Calculated properties

Compound & Case & Functional & Remark & Result \\
\hline
C diffusion along the coincidence interface of Ru(0001) with two sheets of graphene & matched at 13:16 surface cells, rotated by 13.9°, graphene strained by -1% and -1% & r²SCAN+rVV10 & the same calculation in r2SCAN missed its lab check; an idealized interface & E$_{a}$ along [2-1-10], with any defect formation energy included 1.10 eV; E$_{a}$ along [01-10], with any defect formation energy included 1.10 eV; minimum activation energy over directions, referenced to bulk diffusion -0.39 eV; activation energy in the easiest direction minus the bulk value, plus the segregation energy -0.63 eV \\
O transport along the symmetric Σ13 (431)[-111] tilt grain boundary in bcc W & - & RPBE & the same calculation in r2SCAN missed its lab check & E$_{a}$ along [-111], with any defect formation energy included 0.76 eV; E$_{a}$ along [2-57], with any defect formation energy included 1.56 eV; minimum activation energy over directions, referenced to bulk diffusion 0.55 eV; activation energy in the easiest direction minus the bulk value, plus the segregation energy -2.23 eV \\